Calculated properties

When Ba2Pd4GeAs3 (space group P-4m2) is calculated with DFT-r2SCAN, the nearest-neighbour Pd–As distance is 2.57 Å, the nearest-neighbour Pd–Ge distance is 2.57 Å and the nearest-neighbour Ba–Pd distance is 3.43 Å.
We ran r²SCAN+rVV10 on Sr3SiO (space group Pnma) and found that its nearest-neighbour Sr–O distance is 2.54 Å and its nearest-neighbour Sr–Si distance is 3.19 Å.
When monoclinic Y4Sc2Zn3C3 (space group C2/c) is calculated with DFT-r2SCAN, the nearest-neighbour Sc–C distance is 2.25 Å, the nearest-neighbour Y–C distance is 2.50 Å and the shortest Zn–Zn bond length is 2.55 Å.
When BaPdAs (space group P213) is calculated with r²SCAN+rVV10, the nearest-neighbour Pd–As distance is 2.45 Å and the nearest-neighbour Ba–As distance is 3.32 Å.
We ran r²SCAN+rVV10 on monoclinic FeVTe2 (space group P21/c) and found that its shortest Fe–Fe bond length is 2.34 Å, its nearest-neighbour Fe–Te distance is 2.60 Å and its nearest-neighbour Fe–V distance is 2.68 Å.
When orthorhombic triiron boride (space group Pnma) is calculated with DFT-r2SCAN, the nearest-neighbour Fe–B distance is 2.08 Å.
When hexagonal BaRh3Ge2 (space group P6/mmm) is calculated with DFT-r2SCAN, the nearest-neighbour Rh–Ge distance is 2.50 Å and the nearest-neighbour Ba–Ge distance is 3.39 Å.
When cubic InCr4Se8 (space group F-43m) is calculated with DFT-r2SCAN, the nearest-neighbour Cr–Se distance is 2.49 Å and the nearest-neighbour In–Se distance is 2.57 Å.
We ran r²SCAN+U on Na3LiCuTeO6 (space group C2) and found that its nearest-neighbour Te–O distance is 1.91 Å, its nearest-neighbour Cu–O distance is 2.03 Å, its nearest-neighbour Li–O distance is 2.09 Å and its nearest-neighbour Na–O distance is 2.27 Å.
When hexagonal Ca2Rh3Si (space group P63/mmc) is calculated with DFT-r2SCAN, the nearest-neighbour Rh–Si distance is 2.51 Å and the shortest Ca–Ca bond length is 2.86 Å.
We ran DFT-r2SCAN on monoclinic CaP4 (space group P21/c) and found that its shortest P–P bond length is 2.17 Å and its nearest-neighbour Ca–P distance is 2.87 Å.
When rhombohedral Ca4Pt3Ag (space group R-3m) is calculated with DFT-r2SCAN, the nearest-neighbour Ca–Pt distance is 2.95 Å and the nearest-neighbour Ca–Ag distance is 3.07 Å.
We ran DFT-r2SCAN on Cs2Mg5Sn3 (space group I4/mmm) and found that its nearest-neighbour Mg–Sn distance is 2.89 Å, its shortest Mg–Mg bond length is 3.11 Å and its nearest-neighbour Cs–Sn distance is 3.96 Å.
When monoclinic Ba8PdPtAu2 (space group P2/m) is calculated with DFT-r2SCAN, the nearest-neighbour Ba–Pt distance is 3.15 Å, the nearest-neighbour Ba–Pd distance is 3.18 Å and the nearest-neighbour Ba–Au distance is 3.27 Å.
We ran r²SCAN+rVV10 on KCeI4 (space group C2/m) and found that its nearest-neighbour Ce–I distance is 3.09 Å and its nearest-neighbour K–I distance is 3.47 Å.
We ran r²SCAN+rVV10 on C9H6O4Zn (space group P21/c) and found that its nearest-neighbour H–C distance is 1.08 Å, its nearest-neighbour C–O distance is 1.26 Å, its shortest C–C bond length is 1.39 Å and its nearest-neighbour Zn–O distance is 1.91 Å.